DFT results

According to r2SCAN meta-GGA, SrCa3Lu8O16 in Pm, no. 6 has a net moment of 0.00 μB/atom.

At the r²SCAN+rVV10 level, HgW2S4 in R32, no. 155 shows a net moment of 0.00 μB/atom.